[transition-state theory on rev-vdW-DF2//r²SCAN+rVV10] non-crystalline Al₂O₃ with 7.2 surface OH groups per square nanometer, reaction O-H* + MoCl5 → O-MoCl4* + HCl at a full inhibitor layer of ethanol (bound by EtOH + OH* → C2H5O* + H2O; 5.4 per nm²), 1.11 nm² cell, gas at 10 Pa (remark: not checked against measurements; from a constrained structure, not a true saddle; one patch of a glass that a learned potential made; the slab has a lower form; with estimated vibrations): log10 of the forward rate constant from the adsorbed state (s⁻¹) at 400 °C = -1.6
[rev-vdW-DF2] single Zr_Si defect 2.5 Å beneath the Si-terminated t-MoSi₂(112) surface: signed vertical distance of Zr above the clean slab's top atoms = -2.38 Å, Zr displacement from the ideal lattice site = 0.18 Å, shortest Zr–Si distance = 2.65 Å, shortest Zr–Mo distance = 2.71 Å, net Bader charge of Zr = 1.24 e, maximum displacement of the host atoms = 0.44 Å
[r²SCAN] a-InGaZnO₄ at a low density of 5.24 g/cm³, Ga atom (bonded to 3 O and 1 H; to 4 O without the defect; 1.84 Å from the defect) at an O vacancy holding one H (charge +1; as H on metal; the missing O was bonded to 2 Ga and 1 Zn; nearest metals Ga at 1.7 Å, Ga at 1.8 Å, Zn at 3.4 Å, Ga at 3.9 Å and In at 3.9 Å) (remark: such values missed their lab check; a learned potential made the glass): ⁷¹Ga C_Q = 33.3 MHz, asymmetry η_Q of the quadrupole coupling tensor = 0.30
[PBEsol (partly with r²SCAN force constants) + T-matrix and Boltzmann transport] wurtzite BeO [P63mc], N on O's site, neutral, 1 unpaired electron, averaged over directions (remark: the same calculation in r2SCAN missed its lab check; leaves out scattering by the defect's spin or reorientation): n_defect for a 10% reduction in κ_L at room temperature = 6.8e+18 cm^-3, n_defect for a 50% reduction in κ_L at room temperature = 1.1e+20 cm^-3
[LAK] HgCsBr₃ [Pm-3m, cubic], r2SCAN structure (remark: without dispersion, so weakly bound layers or chains may lie too far apart; its Fermi surface is small, so slight doping could change this greatly): average carrier speed at the Fermi level = 4.77 ×10⁵ m/s
[r²SCAN on HSE06 geometries] monoclinic HfO₂ [P2₁/c, monoclinic], complex formed by nitrogen on the oxygen site and an oxygen-site vacancy, charge 0, spin 1/2, on the O site with 4 Hf at a mean 2.20 Å and the O site with 3 Hf at a mean 2.08 Å, about C1 symmetry, nucleus: Hf with 7 O at 2.05 to 2.25 Å, 3.37 Å from the atom with the most spin: local spin population from Voronoi analysis = 0.006 electrons
[r²SCAN+rVV10] amorphous fluorinated silicon oxide (SiOF) with 7 at.% fluorine (simulation cell Si₃₆F₈O₆₈), reaction Si-F + HF → Si-F + HF of one molecule with one Si-F bond, at one 1.59 Å bond picked as typical, with the attacked Si bonded to 1 F and 3 O, and the leaving F to 1 Si, in the product (remark: the glass is a bond-switching model): q_Bader(attacked Si) = 3.28 e, AIM charge on the fluorine atom from the reactant molecule = -0.85 e
[r²SCAN-D4//ωB97X-D3(BJ)] vapor-phase SiCl₂ insertion into a bond of TaBr₅ producing Ta(SiBrCl₂)Br₄ (remark: the same calculation in ωB97M-V missed its lab check on transition metals' reaction enthalpies; the bond is only partly broken in the product): heat of reaction ΔH at 298 K = -123.7 kJ/mol
[r²SCAN+rVV10] bulk crystalline ZrF₄ [C2/c], etch reaction ZrF4(s) + 2 HI(g) → ZrF2I2(g) + 2 HF(g): overall reaction energy per atom removed = 3.19 eV
[rev-vdW-DF2] SiH₄ adsorbed at the bare (110) facet of IrO₂, coverage 0.83 per nm², intact (remark: the same calculation in r2SCAN+rVV10 missed its lab check; the thin slab distorts; at best metastable, as a reacted form is lower in r2SCAN+rVV10): binding energy to the surface (negative if bound) = -1.43 eV
[transition-state theory on rev-vdW-DF2//r²SCAN+rVV10] clean (110) facet of W, reaction Hf(OiPr)4 → Hf(OiPr)3* + OiPr* (Hf(OiPr)4 = tetraisopropoxohafnium), 1.48 nm² cell, gas at 10 Pa (remark: this method missed its lab check on sticking probabilities; a lower path may exist): log10 of the forward rate constant from the adsorbed state (s⁻¹) at 250 °C = 8.8
[r²SCAN] GaN, complex formed by hydrogen in an interstitial position and a nitrogen interstitial, charge 0, C1 symmetry, local vibrational mode: the 4th highest of 8, mainly a stretch of N-N: ν_harm(¹⁵N) − ν_harm(¹⁴N) for isotopic substitution of the defect N = -17.9 cm^-1, harmonic wavenumber shift Δν for ¹⁵N-for-¹⁴N substitution at one nitrogen atom 1.02 Å from the defect's hydrogen = -17.7 cm^-1
[rev-vdW-DF2 on r²SCAN+rVV10 geometries] amorphous SiBCN with 8 at.% H (Si₂₈B₂₄N₅₄C₈H₁₀ model), reaction B-N + NH3 → B-NH2 + H-N of one molecule with one B-N bond, at one 1.48 Å bond picked for a low transition state, with the attacked B bonded to 2 N and 1 C, and the leaving N to 2 B and 1 Si at angles of 102° and 112° to the bond (remark: the same calculation in r2SCAN+rVV10 missed its lab check on reaction energies; the glass is a bond-switching model; other bonds change too; this glass's gap and easiest reactions may be those of defects; the molecule falls apart with next to no barrier): net reaction energy E_rxn (reference: molecule in vacuum and empty glass matrix, negative values favorable) = -1.15 eV
[CCSD(T)//ωB97X-D3(BJ)] gaseous PtBr(CO)2, name: bromodicarbonylplatinum (remark: not checked against measurements): VIE = 8.50 eV, AIE = 8.30 eV, E(neutral) − E(anion) with both at the neutral equilibrium geometry = 2.43 eV, adiabatic EA = 3.22 eV, anion vertical detachment energy = 3.94 eV
[r²SCAN+rVV10//rev-vdW-DF2] HCHO adsorbed on a (0001) ruthenium surface already carrying 1.9 ethylcyclopentadienyl ligands per square nanometer, 1.59 nm² cell (remark: the same calculation in rev-vdW-DF2 missed its lab check on clean surfaces; the clean surface's cell may differ in width): ΔE_ads relative to the clean surface (positive = weaker adsorption) = 0.12 eV
[a collision-limit estimate on ωB97M-V//PBE0-D3(BJ) with Lindemann falloff] gas-phase reaction IrCl(CO)3 → IrCl(CO)2 + CO (remark: not checked against measurements): common logarithm of an upper bound to k in s⁻¹ at 300 °C, N₂ bath gas at 100 Pa = 2.7
[r²SCAN+rVV10 on rescaled rev-vdW-DF2 geometries] indium replacing one silicon atom in the topmost atomic plane of the nickel/silicon-terminated (111) surface of NiSi, axes b < a < c (remark: the same calculation in rev-vdW-DF2 missed its lab check on pure metals): ΔE for host + InH₃(g) → host with In in place of one Si + 3/2 H₂(g) + Si(s) = -1.98 eV, segregation energy E_seg with respect to the same type of site at a depth of 4.9 Å (negative if this site is favoured) = -1.21 eV
[rev-vdW-DF2] substitutional Ge on the P site in freestanding single-layer black phosphorus (remark: depends on the cell's size; such values missed their lab check): (+1/0) charge transition level above the VBM = -0.24 eV, (+1/0) charge transition level below the CBM = 1.02 eV, absolute (+1/0) transition level (vacuum level = 0) = -5.40 eV
[r²SCAN-D4//ωB97X-D3(BJ)] gaseous HNEtMe, name: ethylmethylamine: AIE = 7.80 eV
[r²SCAN] amorphous In-Zn oxide (In:Zn = 2:1), O atom (of a hydroxyl; neighbours Zn at 2.02 Å (which has 4 O), Zn at 2.13 Å (5 O), In at 2.24 Å (6 O); H at 0.982 Å; 0.98 Å from the defect) at interstitial H (charge +1; as a hydroxyl; nearest metals Zn at 2.3 Å, In at 2.6 Å, In at 2.6 Å, Zn at 2.6 Å and In at 2.9 Å) (remark: such values missed their lab check; a learned potential made the glass): electric quadrupole coupling constant C_Q of the O-17 nucleus = -4.42 MHz, asymmetry η_Q of the quadrupole coupling tensor = 0.35
[ωB97M-V/C-PCM//B3LYP-D4] SiON wet-etch step in which HF₂⁻ cleaves the Si-O bond of the model cluster Si(NH₂)(OH)₂-OSiH₃ in water, 3 further explicit waters, etchant at 1 mol/L, an alternative to the lowest path found, associative path (remark: this method missed its lab check): Gibbs free energy of activation ΔG‡ at 25 °C for the greatest climb from the reactants or any previously reached minimum = 65.8 kJ/mol
[ωB97M-V without VV10//ωB97X-D3(BJ)] gaseous MoCl2(CO), name: carbonyldichloromolybdenum (remark: not checked against measurements; a ground state's spin is unsure): rotationally averaged electronic polarisability in the static limit = 12.9 Å³
[B3LYP-D4/C-PCM with no outer waters] aqueous [Fe(NO₃)(H₂O)₅]²⁺ ion, pentagonal bipyramidal, sextet, ligand bound by 2 O; ligand, in any protonation state: nitrate: largest harmonic wavenumber = 3805 cm^-1
[PBEsol on r²SCAN+rVV10 geometries] free-standing (110) slab of tetragonal (P42/nmc) Hf₀.₅Zr₀.₅O₂ with 6 cation layers, indexed on a 3.6 × 3.6 × 5.2 Å cell, Hf and Zr in alternate planes, with 4 H2O taken up on each face per 26 Å² cell (remark: not checked against measurements): energy above the monoclinic bulk (space group P21/c), with H₂O referenced to the free molecule at 0 K = -218.2 meV per cation, energy of the uncleaved crystal above the bulk monoclinic phase (space group P21/c) = 106.6 meV per cation